First-principles data

Cr5Ga in P-3m1; DFT-r2SCAN; E$_{f}$ 0.0 eV per atom
Mg$_{4}$NiPd$_{3}$ in R$\bar{3}$m, spin-restricted; DFT-r2SCAN; E$_{f}$ -0.5 eV per atom